Computed values

crystal, case, method, remark, result
cyclo[C(CH3)(SiI3)CHCHCHCH]* → cyclo[C(CH3)(SiI2)CHCHCHCH]* + I* on the Si-terminated HfSi(210) surface (b < c < a setting), -, harmonic transition-state theory on r2SCAN+rVV10//rev-vdW-DF2, "the same calculation in rev-vdW-DF2 missed its lab check on barriers; the barrier may be too low, as DFT didn't follow the whole path; it probably has a faster way to split", "log10 of the backward rate constant in s⁻¹ (300 °C, per site at unit coverages) -2.6; log10 of the reaction probability per collision from the gas (300 °C) 0.0"
clean monoclinic HfO2(-111), "reaction WF5* → WF4* + F* (further dissociation; following WF6 → WF5* + F*; the grafted W is bonded to two O of the surface), A = 1.31 nm² per surface cell", ωB97M-V//r2SCAN+rVV10, not checked against measurements; the saddle may be that of another motion, activation barrier 0.39 eV; reverse barrier 1.23 eV; overall barrier (largest rise from any state to a later one) 0.39 eV
amorphous In-Ga-Zn oxide (In:Ga:Zn = 1:4:1), "O atom (bonded to 3 In; 3.48 Å from the defect) at an O vacancy holding one H (charge +1; as H on metal; the missing O was bonded to 3 Ga; nearest metals Ga at 1.7 Å, Ga at 1.9 Å, Ga at 2.4 Å, Ga at 3.6 Å and Ga at 3.8 Å)", r2SCAN, "not checked against measurements; a learned potential made the glass; without the cell's charged background, about 0.2 eV higher per unit of positive charge; with the core hole its sign may differ", initial-state O 1s binding-energy shift (relative to its element's mean in the defect-free film) -0.65 eV; initial-state O 1s binding-energy shift (relative to the same atom without the defect) 0.13 eV
MgZnO2 (Pmc21) with Ge on 3.12% of the Zn sites (6.6×10²⁰ cm⁻³), "ordered alloy, periodic array of neutral dopants, at the undoped r2SCAN lattice, site symmetry m, no spin-orbit coupling", TASK on r2SCAN geometries, "not checked against measurements; another form is close in energy, and other methods may prefer it", shift on doping of the lowest level into which the conduction band edge splits -2.058 eV; spectral weight of the lowest level into which the conduction band edge splits 10 %; shift on doping of the second-lowest level into which the conduction band edge splits 0.162 eV; spectral weight of the second-lowest level into which the conduction band edge splits 87 %
amorphous GaZnO_x (Ga/Zn = 1/2), "Zn atom (bonded to 3 O; to 4 O without the defect; 2.79 Å from the defect) at an O vacancy (charge +2; the missing O was bonded to 1 Ga and 3 Zn; nearest metals Zn at 2.3 Å, Zn at 2.8 Å, Zn at 3.3 Å, Zn at 3.3 Å and Zn at 3.6 Å)", r2SCAN, "not checked against measurements; a learned potential made the glass; includes a lasting rearrangement of the glass; without the cell's charged background, about 0.2 eV higher per unit of positive charge; with the core hole its sign may differ", initial-state Zn 1s binding-energy shift (relative to its element's mean in the defect-free film) 0.51 eV; initial-state Zn 1s binding-energy shift (relative to the same atom without the defect) 0.82 eV
zinc blende SiC, "C_Si–B_Si center, lowest-energy configuration for each charge state", HSE06, the pair may not be bound; not checked against measurements, transition level above the valence band top at a hydrostatic volume change of -1.5% (0/-1) 0.856 eV; transition level above the valence band top at a hydrostatic volume change of +1.5% (0/-1) 0.964 eV; transition level above the valence band top at -2% biaxial strain in the (001) plane in the most favourable orientation (0/-1) 0.777 eV; transition level above the valence band top at +2% biaxial strain in the (001) plane in the most favourable orientation (0/-1) 0.948 eV; transition level above the valence band top at -1% strain under uniaxial stress along [110] in the most favourable orientation (0/-1) 0.851 eV; transition level above the valence band top at +1% strain under uniaxial stress along [110] in the most favourable orientation (0/-1) 0.965 eV
gaseous Cr(C2Me2)(CO)4, name: (2-butyne)tetracarbonylchromium, binary-encounter-Bethe (BEB) theory on Hartree-Fock orbitals with an ωB97M-V threshold, not checked against measurements, total electron-impact ionization cross section at 8 eV 0.0688 Å²; total electron-impact ionization cross section at 10 eV 0.371 Å²; total electron-impact ionization cross section at 12 eV 1.10 Å²; total electron-impact ionization cross section at 15 eV 2.38 Å²; total electron-impact ionization cross section at 20 eV 5.85 Å²; total electron-impact ionization cross section at 30 eV 12.9 Å²
reaction Rh(EtCp)(cod)* → Rh(cod)* + (EtCp)* on Rh(211) precovered with 7.3 CO per nm², "1.78 nm² cell, cod: 1,5-cyclooctadiene", r2SCAN+rVV10//rev-vdW-DF2, the same calculation in rev-vdW-DF2 missed its lab check on clean surfaces' barriers; the slab's lower magnetic state isn't used, activation barrier from the adsorbed reactant 0.75 eV; energy of the transition state relative to the gas-phase reactant -1.99 eV
aluminum- and gadolinium-doped Pca2_1 Hf0.5Zr0.5O2 with the two dopants on 6.25% and 6.25% of the cation sites respectively and 3.12% of the O sites vacant for charge compensation, "no applied stress, one quasirandom Hf14Zr14Al2Gd2O62 supercell, single-domain homogeneous reversal, Pbcm-mediated, O crossing from one side of the cation planes to the other", r2SCAN+rVV10, not checked against measurements, "switching barrier 148.7 meV per formula unit; energy of the reversed state relative to the start, with the dopants left in place 7.0 meV per formula unit; spontaneous polarization (half the charge switched along c) 78.1 μC/cm²"
slab of GaN with Si3N4-covered polar faces, N atom (bonded to 2 Si at 1.73 to 1.75 Å and 1 Ga at 1.94 Å; 0.0 Å from the defect's centre; 1.2 Å into the amorphous Si3N4 from the interface at the Ga face (0001) of GaN) at an N dangling bond (backed by two Si and one Ga) (charge -1; 1.2 Å into the amorphous Si3N4 from the interface at the Ga face (0001) of GaN) in a stack, HSE06 ΔSCF, atoms' shifts narrowly missed their lab check; one small model of the interface, core-level N 1s binding-energy shift (relative to the same atom without the defect) -2.54 eV
zinc blende AlN with Li on 12.5% of the cation sites and Ta on 12.5% of the cation sites, "stress-free, one quasi-random Al36Li6Ta6N48 cell", r2SCAN+rVV10, -, mean Bader charge of Al 2.49 e; mean Bader charge of Ta 2.47 e; mean Bader charge of Li 0.87 e; mean Bader charge of N -2.28 e
elementary step *Hf(NH2)Br2 → *Hf(HBr)(NH)Br on the Hf/N-terminated (100) surface of HfN, -, RPBE//rev-vdW-DF2, this method puts whole depositions too far uphill, reaction energy (each species adsorbed separately) 1.98 eV
the gas-phase abstraction RhCl3 + GeH3 → RhCl2 + GeH3Cl, -, ωB97X-D3(BJ), a ground state's spin is unsure, "transition-state entropy at 298 K and 1 bar (relative to the separated reactants, doublet path, step 1 of 2) -163.8 J/(mol K); zero-point contribution to the transition-state enthalpy (relative to the separated reactants, doublet path, step 1 of 2) 11.0 kJ/mol"
amorphous MgSiO3, one triplet O2 molecule, transition-state theory on r2SCAN on r2SCAN+rVV10 geometries, "not checked against measurements; a learned potential made the glass; the search can miss sites where the gas takes an electron or reacts; uncertain by an order of magnitude or more; a real film may be far more permeable; in some cells a lower path may be missing, or counted from a lower form of the glass, or the gas is partly an ion, which semilocal DFT favours", "log10 of the permeability in mol/(m s Pa) (dilute gas, 25 °C, median over 5 cells) -65.8; log10 of the permeability in mol/(m s Pa) (dilute gas, 200 °C, median over 5 cells) -47.2; log10 of the permeability in mol/(m s Pa) (dilute gas, 400 °C, median over 5 cells) -37.8; log10 of the permeability in mol/(m s Pa) (dilute gas, 900 °C, median over 5 cells) -28.1"
ZB GaAs, "Ga_As defect, lowest-energy configuration for each charge state", DD-r2SCAN, the spin is unsure, transition level above valence band (0/-1) 0.37 eV; pressure coefficient of the transition level's height above the valence band (0/-1) -15 meV/GPa; pressure coefficient of the transition level's depth below the conduction band (0/-1) 129 meV/GPa
gas-phase dissociation SbH(NEtMe)2 → SbH(NEtMe) + NEtMe, -, ωB97M-V//ωB97X-D3(BJ), not checked against measurements, bond dissociation energy at 0 K 2.12 eV
clean Mo(110), "C atom (bonded to O and Co, and to 3 Mo of the surface; one of 2 alike) of intact adsorbed Co(CO)3(NO), adsorbate coverage of 0.89 per nm²", RPBE ΔSCF on r2SCAN+rVV10 geometries, not checked against measurements, "core-level C 1s binding-energy shift (relative to C bonded to O and Co in gaseous Co(CO)3(NO), after adding the adsorbate-free surface's work function) -4.29 eV"
Ta diffusion along the (20-21)[1-210] symmetric tilt grain boundary in hcp Ru, -, RPBE, the same calculation in r2SCAN missed its lab check, "activation energy including any defect formation (along [1-210]) 3.18 eV; activation energy including any defect formation (along [10-1-4]) 4.27 eV; activation energy in the easiest direction minus the bulk's -1.56 eV; activation energy in the easiest direction minus the bulk's, plus the segregation energy -2.07 eV"
Si40C44H60 model of a-SiC:H at 42 at% H, "reaction Si-CH3 + H2S → Si-SH + CH4 of one molecule with one Si-CH3 bond, one representative site: d(Si–C) = 1.86 Å, attacked Si neighbors 4 C, leaving C neighbors 3 H + 1 Si, ∠Si–C–X = 107°, 113°, 114° from this bond", r2SCAN+rVV10, this method missed its lab check on reaction energies; the glass is a bond-switching model, "reaction energy (from the free gas and the empty glass, with the by-product removed to the gas, negative if favourable) -0.87 eV"
tetragonal (P42/nmc) Hf0.5Zr0.5O2 co-doped with 6.25 at.% Al and 6.25 at.% P (cation basis), "zero external stress, random alloy modelled by one Hf14Zr14Al2P2O64 SQS", r2SCAN+rVV10, "not checked against measurements; the tetragonal cell is distorted, and is tetragonal only on average", shortest edge of the pseudocubic cell 5.032 Å; middle edge of the pseudocubic cell 5.061 Å; longest edge of the pseudocubic cell 5.197 Å
"hydroxylated anatase TiO2(001), with 4.7 terminal OH per nm²", "O atom (in C3H8O2Ti; bonded to C and Ti) of the adsorbed product of the step (O)2Ti(OiPr)2* + H2O → (O)2Ti(OH)(OiPr)* + iPrOH (earlier: Ti(OiPr)4 binds at O-H and loses OiPr as iPrOH, then the grafted group loses OiPr as iPrOH to another O-H), coverage 0.78 per nm²", r2SCAN ΔSCF on r2SCAN+rVV10 geometries, "its lab check passed, but had no case like this; the real surface's full reconstruction is left out; the product may have lower forms", "core-level O 1s binding energy (from the vacuum level of the adsorbate-free surface, calibrated to one measured line) 536.48 eV; core-level O 1s binding-energy shift (relative to the substrate's own line) 0.83 eV; initial-state part of the O 1s shift (relative to the substrate's own line) -0.18 eV; final-state (screening) part of the O 1s shift (relative to the substrate's own line) 1.01 eV"
bare m-ZrO2(-111), "band of the symmetric C-H stretch of CH3 bonded to Si (3 modes per cell) at the reacting site after the step SiMe3(NMe2) → SiMe3* + NMe2*, in-plane cell area of 1.3 nm²", PBEsol, the product may have lower forms, mean length of the stretching bonds 1.104 Å
cubic In2O3, "Os_In defect, charge +1, spin 1, on the In site with 6 O at a mean 2.18 Å, about Ci symmetry, nucleus: In with 6 O at 2.12 to 2.29 Å, 3.36 Å from the atom with the most spin, mean of 2 alike", HSE06, the isotropic part lacks core polarization, isotropic ¹¹⁵In hyperfine coupling a 108 MHz; axial ¹¹⁵In hyperfine coupling b (A∥ = a + 2b) 3.36 MHz
amorphous InZnO_x (In/Zn = 2/1), "In atom (bonded to 6 O at 2.07 to 2.33 Å), melt-quench model no. 6, without defects", LAK on r2SCAN geometries, "such values missed their lab check, which had only other elements; a learned potential made the glass", quadrupole coupling C_Q of ¹¹⁵In 170 MHz